Calculated properties

* free-standing (0001) film of 4 cation layers cut from hexagonal (P-3m1) La2O3, F-substituted ending, 1 times 2 F in place of one O, per face per 53 Å² cell, 2×2, hkl relative to a 3.9 Å × 3.9 Å × 6.1 Å cell: r²SCAN+rVV10 (remark: not checked against measurements; it may have no barrier to the lower form; only metastable) average net cation charge from Bader analysis in cation layer 1, counted from the termination with the higher vacuum level 2.12 e, average net cation charge from Bader analysis in cation layer 2, counted from the termination with the higher vacuum level 2.07 e, average net cation charge from Bader analysis in cation layer 3, counted from the termination with the higher vacuum level 2.08 e, average net cation charge from Bader analysis in cation layer 4, counted from the termination with the higher vacuum level 2.12 e
* substrate-free Hf0.5Zr0.5O2 film 6 cation layers thick, cut parallel to the (001) plane of the tetragonal P42/nmc crystal, indexed with a = 3.6 Å, b = 3.6 Å, c = 5.2 Å, alternating Hf/Zr planes, +1.5% in-plane biaxial strain, unpassivated: r²SCAN+rVV10 (remark: not checked against measurements; it may have no barrier to the lower form; only metastable) ⟨q_Bader⟩ of cations in cation layer 1 (surface layer = 1, average of both faces) 2.59 e, ⟨q_Bader⟩ of cations in cation layer 2 (surface layer = 1, average of both faces) 2.66 e, ⟨q_Bader⟩ of cations in cation layer 3 (surface layer = 1, average of both faces) 2.67 e